First-principles data

* Cu4In4Se5S3 (Imm2): PBEsol cell volume per atom 22.8 Å³/atom